| formula | case | method | remark | ¹⁷O quadrupole coupling C_Q (eQV_zz/h) [MHz] |
|---|---|---|---|---|
| amorphous In-Zn oxide (In:Zn = 1:5) | O atom (bonded to 2 In and 2 Zn; 3.23 Å from the defect) at an O vacancy holding one H (charge +1; as H on metal; the missing O was bonded to 1 In and 3 Zn; nearest metals Zn at 2.1 Å, Zn at 2.2 Å, Zn at 2.4 Å, In at 2.4 Å and Zn at 3.1 Å) | HSE06 on r2SCAN geometries | such values missed their lab check; a learned potential made the glass; the sign means little, as η is near 1 | 4.50 |